- 180° domain boundary on (21-30) in wurtzite CuI, an IDB* with a kink every 2½ cells, whose step moves those kinks, at +3% biaxial strain across the polar axis: DFT-r2SCAN (remark: not checked against measurements) domain-wall energy 43.5 mJ/m², domain-wall motion barrier per unit wall area 32.2 mJ/m², polarization jump across the domain wall 48.7 μC cm⁻²
- 180° domain boundary on (10-10) in wurtzite ZnO, the zigzag inversion boundary IDB*, at -2% biaxial strain across the polar axis: LDA on r2SCAN+rVV10 geometries (remark: not checked against measurements) domain-wall energy 215.5 mJ/m², domain-wall motion barrier per unit wall area 340.1 mJ/m²
- 180° domain boundary on (10-10) in wurtzite Zn0.833Cd0.167O, the zigzag inversion boundary IDB*, one random arrangement of 216 sites: HSE06 on r2SCAN+rVV10 geometries (remark: not checked against measurements) domain-wall energy 128 mJ/m², mean ΔEDW,mig (flat wall, single step) 233 mJ/m²
- 180° domain boundary on (31-40) in wurtzite GaN, an IDB* with a kink every 3½ cells, whose step moves those kinks, at -4% biaxial strain across the polar axis: DFT-PBEsol (remark: not checked against measurements) domain-wall energy 444.6 mJ/m², domain-wall motion barrier per unit wall area 210.4 mJ/m², polarization jump across the domain wall 303.2 μC cm⁻²
- 180° domain boundary on (31-40) in wurtzite AlN, an IDB* with a kink every 3½ cells, whose step moves those kinks, at +4% biaxial strain across the polar axis: DFT-r2SCAN (remark: not checked against measurements) domain-wall energy 221.6 mJ/m², domain-wall motion barrier per unit wall area 95.9 mJ/m², polarization jump across the domain wall 232.7 μC cm⁻²
- R3c-LiTaO3, 180° wall on (10-10), the X wall, at -1% biaxial strain across the polar axis: HSE06 on r2SCAN+rVV10 geometries (remark: not checked against measurements; the cell's two walls differ) domain-wall energy 86.7 mJ/m², domain-wall motion barrier per unit wall area 11.5 mJ/m²
- 180° domain boundary on (10-10) in wurtzite InN, the zigzag inversion boundary IDB*, at -2% biaxial strain across the polar axis: HSE06 on r2SCAN+rVV10 geometries (remark: not checked against measurements) domain-wall energy 223.5 mJ/m², domain-wall motion barrier per unit wall area 458.9 mJ/m²
- 180° domain boundary on (11-20) in wurtzite BN, the armchair inversion boundary, at +4% biaxial strain across the polar axis: r2SCAN+rVV10 (remark: not checked against measurements) domain-wall energy 790.3 mJ/m², domain-wall motion barrier per unit wall area 929.6 mJ/m², field for barrierless sideways motion of the domain wall as a whole at T = 0 K 69 MV/cm, polarization jump across the domain wall 403.4 μC cm⁻²
- 180° domain boundary on (11-20) in wurtzite CdS, the armchair inversion boundary, at +3% biaxial strain across the polar axis: HSE06 on r2SCAN+rVV10 geometries (remark: not checked against measurements) domain-wall energy 85.7 mJ/m², domain-wall motion barrier per unit wall area 71.8 mJ/m²
- 180° domain boundary on (10-10) in wurtzite Al0.167Ga0.833N, the zigzag inversion boundary IDB*, one random arrangement of 216 sites: r2SCAN on r2SCAN+rVV10 geometries (remark: not checked against measurements) domain-wall energy 319 mJ/m², mean ΔEDW,mig (flat wall, single step) 557 mJ/m²
- 180° domain boundary on (21-30) in wurtzite MgS, an IDB* with a kink every 2½ cells, whose step moves those kinks, at +3% biaxial strain across the polar axis: HSE06 on r2SCAN+rVV10 geometries (remark: not checked against measurements) domain-wall energy 66.2 mJ/m², domain-wall motion barrier per unit wall area 43.7 mJ/m²
- 180° domain wall of (100) orientation in HfO2 in its polar orthorhombic Pca2_1 structure, with the tetragonal pattern kept and the polar layers in register, strained across the polar axis by +1.5% along a and 0% along b: HSE06 on r2SCAN+rVV10 geometries (remark: not checked against measurements) domain-wall energy 211.1 mJ/m², rigid-wall hopping barrier for one step, O staying in its cation tetrahedron 126.7 mJ/m²
- 180° domain boundary on (10-10) in wurtzite Al0.833Y0.167N, the zigzag inversion boundary IDB*, one random arrangement of 216 sites: HSE06 on r2SCAN+rVV10 geometries (remark: not checked against measurements) domain-wall energy 174 mJ/m², mean ΔEDW,mig (flat wall, single step) 486 mJ/m²
- 180° domain boundary on (21-30) in wurtzite ZnS, an IDB* with a kink every 2½ cells, whose step moves those kinks, at +2% biaxial strain across the polar axis: r2SCAN+rVV10 (remark: not checked against measurements) domain-wall energy 164.6 mJ/m², domain-wall motion barrier per unit wall area 77.2 mJ/m², field for barrierless sideways motion of the domain wall as a whole at T = 0 K 20 MV/cm, polarization jump across the domain wall 122.0 μC cm⁻²
- the 180° domain wall on (100) in tetragonal PbTiO3, at -2% biaxial strain across the polar axis: LDA on r2SCAN+rVV10 geometries (remark: not checked against measurements) domain-wall energy 313.7 mJ/m²
- the 180° domain wall on (11-20) in wurtzite Al0.958B0.042N, the armchair inversion boundary, one random arrangement of 240 sites: r2SCAN+rVV10 (remark: not checked against measurements) domain-wall energy 310 mJ/m², mean ΔEDW,mig (flat wall, single step) 285 mJ/m²